Task: estimate the one-shot HSE06 on r2SCAN+rVV10 orbitals and geometries result for a free film of layered hexagonal (P63/mmc) ZnO (bare, from bulk and surface energies alone) (remark: the same calculation in r2SCAN+rVV10 missed its lab check; rough under about 2 nm).
Answer: thickness below which it is more stable than the wurtzite (P63mc) phase (at that phase's density) 1.4 nm